Computed values

Task: estimate the PBEsol result for Cs3BrI2 [C2/m] (at 6 GPa).
Answer: longest distance from Br to its first shell of neighbours 3.497 Å and change in volume -21.10 %

Task: estimate the MACE-MPA-0 (machine-learned potential) result for Li2ZnOSe [P4/mmm] (+2.4% uniaxial strain along [100]).
Answer: volume 13 Å³ per atom

Q: What does rigid-ion Morse (force field) give for cubic BaTiO3 (remark: doubtful)?
A: The energy relative to the C2221 structure is -29.95 meV/atom.

Task: estimate the HSE06@PBE result for Cd2SeTe [P3m1].
Answer: computed smallest direct gap 0.790 eV

Q: What does PBEsol+D3(BJ) give for HgCdSeTe [Pmm2] (-1.5% biaxial strain in the (010) plane)?
A: The computed band gap is 0.0 eV.

Q: What does SevenNet-0+D3(BJ) (machine-learned potential) give for Al4Se3S [P3m1]?
A: The bulk modulus is 24 GPa.

Task: estimate the PBE result for CuZnO2 [P-4m2] (at 4 GPa).
Answer: density of states within about 0.2 eV of the Fermi level 0.878 states/eV per atom and mean Fermi velocity 1.686 10⁵ m/s

Task: estimate the LAK result for SnGeSi [Imm2] (+3% uniaxial strain along [100], other dimensions held).
Answer: energy relative to the unstrained cell 8.891 meV/atom and uniaxial stress, positive in tension 3.441 GPa